Computed values

r2SCAN gives the recoil ejection of Si(OH)2 from the surface of amorphous SiO2 with 2.1 OSiMe3 and 2.1 OH groups per nm² (kick along the outward normal to the group Si(OH)2 as a whole, which has 2 Si-O bonds to the surface and whose Si lies 4.83 Å below the highest atom, 1.45 nm² cell at 0 K) (remark: a learned potential made the glass) a mean length of its Si-O bonds to the surface (before the kick) of 1.63 Å, a mean Si-O bond length within the group (before the kick) of 1.60 Å, a mean O-H bond length within the group (before the kick) of 0.97 Å, a total Bader charge of the group (before the kick) of 1.60 e, a Bader charge of the kicked Si (before the kick) of 3.22 e and a mean Bader charge of the O bonded to it (before the kick) of -1.62 e.